Calculations on the (100) surface of Ba2GaSnAs (space group P21/m) (7.5 Å film) with HSE12s+SOC yield a theoretical bandgap energy of 0.1 eV.
Calculations on AlSb (aluminium antimonide) (space group P4$_2$/mnm) with hybrid DFT (HSE06) yield a theoretical bandgap energy of 1.3 eV. Experiment gives AlSb (zincblende, F-43m) a band gap of 1.63 eV.
With DFT (LDA), we obtain for a (110) slab of Ti$_3$Ta$_2$Ru$_4$Co (space group P4mm) (8.6 Å thick) a theoretical bandgap energy of 0.0 eV.
Calculations on Ca$_4$FeNi$_2$C$_5$ (space group C2/m) with hybrid DFT (HSE06) (remark: not the ground state; doubtful: the cell isn't fully relaxed) yield a theoretical bandgap energy of 0.0 eV.
With hybrid DFT (HSE06), we obtain for NiAlCu$_3$ (space group Cm) a theoretical bandgap energy of 0.0 eV.
Calculations on Li$_2$O (dilithium oxide) (space group P4$_2$/mnm) with GW (G0W0 from PBEsol) yield a theoretical bandgap energy of 5.4 eV. Experiment gives Li2O (Fm-3m) a band gap of 8.0 eV (single crystal).
Calculations on Cr4AgZnSe8 (space group F-43m) with hybrid DFT (HSE06) yield a theoretical bandgap energy of 0.0 eV.
With SG4, we obtain for a (010) slab of B$_3$NPAs (space group Cm) (8.9 Å thick) a theoretical bandgap energy of 1.0 eV.
With r2SCAN+D3(BJ), we obtain for Y$_4$SiAs$_2$Se (space group I$\bar{4}$m2) a theoretical bandgap energy of 0.0 eV.
Calculations on AgBiF$_4$ (space group P4/mmm) with hybrid DFT (HSE06) yield a theoretical bandgap energy of 3.9 eV.
Calculations on the (010) face of Sr2CoReO6 (space group P21/c) (5.5 Å thick) with HISS (remark: not the ground state) yield a theoretical bandgap energy of 3.0 eV.
Calculations on the (11-20) surface of Pb3CdS2Se2 (space group R-3m) (4.2 Å film) with HISS+SOC yield a theoretical bandgap energy of 2.6 eV.